First-principles data

RPBE ΔSCF on r2SCAN+rVV10 geometries predicts that a surface Mo atom (bonded to 10 Mo, and to Hf of the adsorbate; level with the adsorbate-free surface's top heavy atom) beside the adsorbed product of the step Hf(NMe2)4 → Hf(NMe2)3* + NMe2* on Mo(110) (clean surface) (coverage 0.89 per nm²) (remark: its lab check passed, but had no case like this; the product may have lower forms) has a Mo 3d5/2 BE (vs. EF, one-point calibration to experiment) of 227.53 eV and a Mo 3d5/2 CLS relative to the substrate component of -0.37 eV.